Computed values

At the HSE03 level, Pb4Sn2S2Te3Se (space group Cm) (remark: doubtful: it includes the strain energy of another functional's geometry) shows an alloy formation enthalpy from the P3m1 parent compounds Pb2SnSTe2 and Pb2SnSSe2 of 6.679 meV/atom.
At the DFT (PBEsol) level, orthorhombic Ag3GeTe4 (space group No. 31) shows a formation energy from the elements of -0.01 eV/atom.
At the MACE-MPA-0 (machine-learned potential) level, trigonal Rb2KTa2NbO9 (space group No. 156) shows a mean atomic volume of 13.7 Å³ per atom.
At the rev-vdW-DF2 level, monoclinic Be3SeS2 (space group No. 12) shows a mean atomic volume of 16.6 Å³ per atom.
At the hybrid DFT (HSE06) level, a lutetium-for-lanthanum substitution in tetragonal lanthanum cobalt boride (LaCo4B4) (space group No. 86) (1/4 substitution) shows a DOS within ~0.4 eV of EF of 0.270 states/eV per atom.
At the BEEF-vdW level, a neutral iron antisite on the aluminum site in cubic Fe5Al3 intermetallic (space group No. 229) (in the aluminum-rich limit, using a cell of 32 atoms) (remark: doubtful: it includes the strain energy of another functional's geometry) shows a defect formation enthalpy ΔHf of 0.93 eV.
According to DFT (PBEsol), monoclinic calcium magnesium oxide (CaMg3O12) (space group No. 5) has a hole eff. mass (directional harmonic avg.) of 2.389 m0 and an alloy formation enthalpy from the Aea2 parent compounds CaO3 and MgO3 of -5.328 meV/atom.
According to DFT (PBEsol), rhombohedral InAl2B2As5 (space group No. 160) has an elastic tensor component C44 of 35.91 GPa, a ν_VRH of 0.266, a Vickers hardness HV from an empirical formula of 6.627 GPa, a longitudinal wave speed cL in a polycrystal of 5.416 km s⁻¹, a transverse sound velocity vt of the polycrystalline aggregate of 3.059 km s⁻¹ and a Debye characteristic temperature from elastic data of 373.2 K.
At the WC level, Sr2CoVO6 (space group Fm-3m) shows a formation energy from the elements of -2.38 eV/atom.
At the PET-OMat-S (machine-learned potential) level, the (100) facet of tetragonal RuCo4Ni2 intermetallic (space group No. 107) (film 6.3 angstroms in thickness) (remark: doubtful: the cells may differ in a second way, such as a distortion that only some of them made, so their differences needn't come from the stated change) shows a surface energy γ of 2.46 J/m2.
According to optB88-vdW, Bi substituting for Te in W2Se3Te (space group Pmm2) (1 in 4) (remark: doubtful: it includes the strain energy of another functional's geometry) has a substitutional energy of 1.50 eV.
According to DFT (PBEsol), a neutral arsenic antisite on the sulfur site (site 1 of 2) in triclinic Y6BiAs2S3 (space group No. 2) (36-atom cell, μi = μi(pure element)) has a defect formation enthalpy ΔHf of 1.08 eV.
At the DFT (PBEsol) level, a tetragonal Ti5GeSb2(101) slab (space group No. 140) (film 6.9 angstroms in thickness) shows a surface energy γ of 1.72 J/m2.
At the DFT (r2SCAN) level, monoclinic lead cadmium selenide (PbCd3Se4) (space group No. 8) shows a bulk modulus B0 of 32 GPa.
According to r2SCAN+D3(BJ)+SOC, an iodine-for-tellurium substitution in tetragonal Cu2SiTe4 (space group No. 121) (dopant: I, 12.5%) has a DOS within ~0.4 eV of EF of 0.544 states/eV per atom.
At the PET-OMat-S (machine-learned potential) level, monoclinic Sr2Ni6Sn intermetallic (space group No. 12) shows a formation energy from the elements of -0.03 eV/atom.